DFT results

## VMnAs in P-62m
DFT (LDA) results
remark: the magnetic order is undecided
maximum local magnetic moment: 1.09 Bohr magnetons
Js: 0.01 T
spin polarization ratio at the Fermi energy (absolute value): 4 %
energy of the lowest non-ferromagnetic order relative to the ferromagnetic state: -3 meV per magnetic atom

## α-MnS
r2SCAN+rVV10 fit to orders results
magnon bandwidth from energy mapping: 44 meV
paramagnetic Curie temperature θp by total-energy mapping of magnetic orders: -679 K
spin-wave speed c from a spin model fitted to the energies of magnetic orderings: 19.2 km/s
lab value: Curie-Weiss temperature = -528 K (fcc lattice of Mn ions)

## DyRhIn5 in P4/mmm
DFT (r2SCAN) results
density ρ: 8.76 g/cc
decomposition energy (negative if stable): -24 meV atom⁻¹
density of states at the Fermi energy: 0.33 per eV per atom

## CeRe3B2 in P6/mmm
DFT (r2SCAN) results
volume: 14 Å^3/atom

## Fe3CuSb12 in R-3
DFT (r2SCAN) results
remark: the magnetic order is undecided
magnetic moment: 0.1 Bohr magnetons per atom

## CdI2-type VI2 in P-3m1
DFT (r2SCAN) results
magnetic moment: 0.0 Bohr magnetons per atom

## Li2Ni3VO8 in R3m
DFT (r2SCAN) results
magnetic moment: 0.2 Bohr magnetons per atom

## Cs2CN2 in C2/m
DFT (r2SCAN) results
magnetic moment: 0.0 Bohr magnetons per atom